Calculated properties

r2SCAN+rVV10 run on tetragonal potassium terbium chloride KTbCl4 in P4/nbm finished: ΔH_f = -2.50 eV/atom
DFT-HSE06 run on monoclinic calcium copper tungsten oxide Ca3Cu4WO8 in C2/m finished: ΔH_f = -1.90 eV/atom